Simulation summary

| compound | symmetry | case | experiment | method | result |
|---|---|---|---|---|---|
| CaO4Sr3 | Imm2 | - | - | DFT (r2SCAN) | phonon thermal conductivity κph in the direction where it is highest, from the Boltzmann equation with r2SCAN at 300 K 18.36 W m-1 K-1 |
| BTiW | Cmcm | (010) surface plane | - | DFT (r2SCAN) | surface energy 3.07 J/m2 |
| B2 yttrium antimonide | - | - | YSb (Fm-3m): cohesive energy = 911 kJ/mol (heats of formation); YSb (cubic, Fm-3m): density = 5.97 g/cm³ | DFT (r2SCAN) | mass density 6.37 g cm⁻³; formation energy with respect to competing phases 455 meV atom⁻¹; cohesion energy 4.28 eV/atom; electronic DOS g(EF) 0.51 per eV per atom |
| AsFeTi | P-62m | - | - | DFT (r2SCAN) | max. atomic moment 2.19 Bohr magnetons; μ_0M_s 0.00 T; absolute spin polarisation at the Fermi level 0.00 %; E(lowest non-FM order) − E(FM) -85 meV per magnetic atom |